DFT results

B on Al's site next to Zr on Al's site in wurtzite AlN (P63mc) (charge 0, spin 1/2, about C1 symmetry, nucleus: Al with 4 N at 1.89 to 1.91 Å, 5.31 Å from the atom with the most spin) was studied in HSE06 hybrid DFT (remark: the isotropic part lacks core polarization), where its a_iso(²⁷Al) equals 12.9 MHz and its ²⁷Al anisotropic hyperfine constant b (A∥ = a + 2b) equals 0.75 MHz.
Within DD-PBE0 on HSE06 geometries, a manganese-for-aluminum substitution (Mn_Al) in α-aluminum oxide (R-3c) (charge -1, spin 5/2, about C3 symmetry, nucleus: Al with 6 O at 1.81 to 1.98 Å, 3.63 Å from the atom with the most spin, mean of 3 alike) (remark: the isotropic part lacks core polarization) is found to have an a_iso(²⁷Al) of 0.82 MHz and a ²⁷Al anisotropic hyperfine constant b (A∥ = a + 2b) of 0.43 MHz.